Calculated properties

Calculations on the initial uptake of HfCl4 after the inhibitor butylphosphonic acid (100 Pa; a layer with a one-molecule gap in each cell wherever it stays) on clean Cu(111) vs. amorphous TiO$_2$ with 4.1 OH/nm² (under 10 Pa of precursor) with transition-state theory on r2SCAN+rVV10 (no better than guessing on published processes) (remark: this method missed its lab check on sticking probabilities; first steps on ideal surfaces, not a film's selectivity; one patch of a glass that a learned potential made; this approach missed its lab check on selectivity; uptake on Cu(111) is rough; uptake on TiO2 may be too high) yield a log10 of the uptake rate on Cu(111) over that on TiO2 (150 °C) of -9.8, a log10 of the uptake rate on Cu(111) over that on TiO2 (250 °C) of -8.8 and a log10 of the uptake rate on Cu(111) over that on TiO2 (350 °C) of -8.1.